DFT results

| formula | space group | functional | result |
|---|---|---|---|
| HgSe | R-3, rhombohedral | r²SCAN with spin-orbit coupling | valence-band-edge spin splitting calculated with r²SCAN 0.000 meV; Rashba parameter at the VBM (r2SCAN) 0.00 eV Å; r2SCAN spin splitting at the conduction band minimum 0.000 meV; α_R (CBM, r2SCAN) 0.00 eV Å; valley splitting Δ_v of the valence band edge at the r²SCAN level 0.000 meV |
| CsTaS3 | P212121, orthorhombic | r²SCAN with spin-orbit coupling | valence-band-edge spin splitting calculated with r²SCAN 0.000 meV; Rashba parameter at the VBM (r2SCAN) 0.01 eV Å; r2SCAN spin splitting at the conduction band minimum 8 meV; α_R (CBM, r2SCAN) 0.15 eV Å; fraction of the CBM spin texture along a single axis (r2SCAN) 91 % |
| SrCaSn2N4 | R-3m, rhombohedral | r²SCAN with spin-orbit coupling | valence-band-edge spin splitting calculated with r²SCAN 0.000 meV; Rashba parameter at the VBM (r2SCAN) 0.00 eV Å; r2SCAN spin splitting at the conduction band minimum 0.000 meV; α_R (CBM, r2SCAN) 0.00 eV Å; valley splitting Δ_v of the valence band edge at the r²SCAN level 0.000 meV |
| SrPbZr2S6 | Pmc21, orthorhombic | r²SCAN with spin-orbit coupling | valence-band-edge spin splitting calculated with r²SCAN 9 meV; r2SCAN spin splitting at the conduction band minimum 0.000 meV; α_R (CBM, r2SCAN) 0.03 eV Å; valley splitting Δ_v of the valence band edge at the r²SCAN level 9 meV |
| BaBiO2I | Cmcm, orthorhombic | r²SCAN with spin-orbit coupling | valence-band-edge spin splitting calculated with r²SCAN 0.000 meV; Rashba parameter at the VBM (r2SCAN) 0.00 eV Å; r2SCAN spin splitting at the conduction band minimum 0.000 meV; α_R (CBM, r2SCAN) 0.00 eV Å; valley splitting Δ_v of the valence band edge at the r²SCAN level 0.000 meV |
| Ti3PdPt2Sn3 | P3m1, trigonal | r²SCAN with spin-orbit coupling | valence-band-edge spin splitting calculated with r²SCAN 0.000 meV; r2SCAN spin splitting at the conduction band minimum 20 meV; α_R (CBM, r2SCAN) 0.22 eV Å; fraction of the CBM spin texture along a single axis (r2SCAN) 51 %; overall uniaxial spin fraction at the conduction band minimum in r²SCAN 33 % |
| CaCuAs | P63/mmc | r²SCAN with spin-orbit coupling | valence-band-edge spin splitting calculated with r²SCAN 0.000 meV; Rashba parameter at the VBM (r2SCAN) 0.00 eV Å; r2SCAN spin splitting at the conduction band minimum 0.000 meV; α_R (CBM, r2SCAN) 0.00 eV Å; valley splitting Δ_v of the valence band edge at the r²SCAN level 0.000 meV |
| KSnAs | P63mc, hexagonal | r²SCAN with spin-orbit coupling | valence-band-edge spin splitting calculated with r²SCAN 51 meV; Rashba parameter at the VBM (r2SCAN) 0.59 eV Å; single-axis spin fraction at the valence band edge in r²SCAN 50 %; overall single-axis fraction of the VBM spin texture (r2SCAN) 50 %; r2SCAN spin splitting at the conduction band minimum 9 meV |